{"compound": "Nb3Cr3Ga2", "space_group": "#25", "method": "DFT-PBE", "calculated band gap [eV]": 0.00}
{"compound": "SrPbHf2O6", "space_group": "#38", "system": "under uniaxial strain of -2.4% in the [010] direction", "method": "HSE06@PBE", "calculated band gap [eV]": 4.60}
{"compound": "NiMo3", "space_group": "P2/m", "system": "on the lattice of WMo3", "method": "DFT-PBEsol", "calculated band gap [eV]": 0.00}
{"compound": "IrIn6Sn2O8", "space_group": "#225", "method": "DFT-PBE", "calculated band gap [eV]": 0.00}
{"compound": "MoS2", "system": "atomically thin sheet, in-plane uniaxial ε = +1.5%, ⊥ shortest lattice translation, other dimensions kept constant", "method": "non-SCC DFTB+LJ (tight binding)", "calculated band gap [eV]": 1.10}
{"compound": "LiMnAs", "space_group": "#129", "system": "under biaxial strain of +1% in the (001) plane, other dimensions fixed", "method": "DFT-PBE", "calculated band gap [eV]": 0.27}
{"compound": "InLiH2F2", "space_group": "#160", "system": "at p = 8 GPa", "method": "DFT (LDA)", "calculated band gap [eV]": 1.79}
{"compound": "Ca2ZrTiO6", "space_group": "I4/m", "method": "DFT-PBEsol", "calculated band gap [eV]": 2.88}
{"compound": "In2AlN3", "space_group": "#12", "method": "DFT-PBE", "calculated band gap [eV]": 0.48}
{"compound": "CdTe", "system": "(110) plane strained biaxially by -0.5%", "experiment": "unstrained CdTe (F-43m): band gap = 1.5 eV (bulk)", "method": "B3LYP", "calculated band gap [eV]": 1.90}
{"compound": "GaN", "system": "(0001) plane strained biaxially by +1%", "experiment": "unstrained GaN (P63mc): band gap = 3.39 eV (300 K)", "method": "GW (G₀W₀@PBE)", "calculated band gap [eV]": 2.66}
{"compound": "La2O2Se", "space_group": "P-3m1", "system": "+2% uniaxial strain along [0001]", "method": "HSE06@PBE", "calculated band gap [eV]": 3.56}